Computed values

compound, case, method, remark, result
ZrO₂ (Pca2₁), "biaxially strained (-3%) (011) film, monodomain state, direction 1 the long axis and direction 3 the polar axis, with P measured from fluorite", DFT (r2SCAN), not checked against measurements, stiffness coefficient C11 444 GPa; stiffness coefficient C22 435 GPa; stiffness coefficient C33 398 GPa; stiffness coefficient C23 146 GPa; stiffness coefficient C13 143 GPa; stiffness coefficient C12 186 GPa
"cation–anion codoped Pca2₁ Hf₀.₅Zr₀.₅O₂ (Al on 12.5% of cation sites, F on 6.25% of anion sites)", "mechanically free, single Hf₁₄Zr₁₄Al₄O₆₀F₄ SQS, monodomain, long axis as 1, polarization as 3, sign of P taken from the fluorite reference", DFT (r2SCAN), not checked against measurements; a more distorted form of the stress-free polar phase is lower, stiffness coefficient C11 252 GPa; stiffness coefficient C22 368 GPa; stiffness coefficient C33 365 GPa; stiffness coefficient C23 124 GPa; stiffness coefficient C13 60 GPa; stiffness coefficient C12 105 GPa
wurtzite Al0.75Sc0.25N with La on 16.7% of the cation sites, "(0001) film at +3% biaxial strain, one quasi-random Al28Sc12La8N48 cell, single domain", r2SCAN+rVV10, not checked against measurements, stiffness coefficient C11 200 GPa; stiffness coefficient C12 112 GPa; stiffness coefficient C13 112 GPa; stiffness coefficient C33 176 GPa; stiffness coefficient C44 81 GPa
"polar orthorhombic (Pca21) ZrO2 with Al on 6.25% of the cation sites, Ce on 3.12% of the cation sites and compensating vacancies on 1.56% of the O sites", "stress-free, one quasi-random Zr29Al2CeO63 cell, single domain, axis 1 the long one and 3 along the polarization as counted from fluorite", r2SCAN+rVV10, not checked against measurements, stiffness coefficient C11 330 GPa; stiffness coefficient C22 376 GPa; stiffness coefficient C33 365 GPa; stiffness coefficient C23 128 GPa; stiffness coefficient C13 108 GPa; stiffness coefficient C12 135 GPa
Y-doped wurtzite AlN with Y on 16.7% of cation sites, "stress-free, Al₄₀Y₈N₄₈ SQS supercell, one configuration, monodomain", r2SCAN+rVV10, not checked against measurements, stiffness coefficient C11 317 GPa; stiffness coefficient C12 140 GPa; stiffness coefficient C13 119 GPa; stiffness coefficient C33 291 GPa; stiffness coefficient C44 96 GPa
polar orthorhombic (Pca21) Hf0.5Zr0.5O2 with N on 1.56% of the anion sites and F on 1.56% of the anion sites, "mechanically free, single Hf₁₆Zr₁₆O₆₂NF SQS, monodomain, long axis as 1, polarization as 3, sign of P taken from the fluorite reference", r2SCAN+rVV10, not checked against measurements, stiffness coefficient C11 396 GPa; stiffness coefficient C22 403 GPa; stiffness coefficient C33 396 GPa; stiffness coefficient C23 133 GPa; stiffness coefficient C13 116 GPa; stiffness coefficient C12 153 GPa
"wz-Al₀.₇₅Sc₀.₂₅N:Mg,Zr with 4.17% Mg and 4.17% Zr as percentages of all cation sites", "stress-free, Al₃₂Sc₁₂Zr₂Mg₂N₄₈ SQS supercell, one configuration, monodomain", DFT (r2SCAN), not checked against measurements, stiffness coefficient C11 311 GPa; stiffness coefficient C12 143 GPa; stiffness coefficient C13 128 GPa; stiffness coefficient C33 227 GPa; stiffness coefficient C44 100 GPa
wurtzite GaN with Lu on 50% of the cation sites, "stress-free, one quasi-random Ga24Lu24N48 cell, single domain", DFT-PBEsol, not checked against measurements, stiffness coefficient C11 222 GPa; stiffness coefficient C12 130 GPa; stiffness coefficient C13 118 GPa; stiffness coefficient C33 156 GPa; stiffness coefficient C44 69 GPa
wurtzite GaN with Yb on 16.7% of the cation sites, "stress-free, one quasi-random Ga40Yb8N48 cell, single domain", DFT (r2SCAN), not checked against measurements, stiffness coefficient C11 296 GPa; stiffness coefficient C12 131 GPa; stiffness coefficient C13 112 GPa; stiffness coefficient C33 289 GPa; stiffness coefficient C44 80 GPa
"wz-ZnO:Li,Ga with 25% Li and 25% Ga as percentages of all cation sites", "stress-free, Zn₂₄Li₁₂Ga₁₂O₄₈ SQS supercell, one configuration, monodomain", DFT-PBEsol, not checked against measurements, stiffness coefficient C11 160 GPa; stiffness coefficient C12 82 GPa; stiffness coefficient C13 73 GPa; stiffness coefficient C33 168 GPa; stiffness coefficient C44 37 GPa
wurtzite AlN with Y on 8.33% of the cation sites, "(0001) film at +1% biaxial strain, one quasi-random Al44Y4N48 cell, single domain", r2SCAN+rVV10, not checked against measurements, stiffness coefficient C11 344 GPa; stiffness coefficient C12 130 GPa; stiffness coefficient C13 113 GPa; stiffness coefficient C33 306 GPa; stiffness coefficient C44 114 GPa
Y-doped wurtzite Ga₀.₇₅Sc₀.₂₅N with Y on 8.33% of cation sites, "stress-free, Ga₃₂Sc₁₂Y₄N₄₈ SQS supercell, one configuration, monodomain", DFT-PBEsol, not checked against measurements, stiffness coefficient C11 258 GPa; stiffness coefficient C12 136 GPa; stiffness coefficient C13 116 GPa; stiffness coefficient C33 211 GPa; stiffness coefficient C44 70 GPa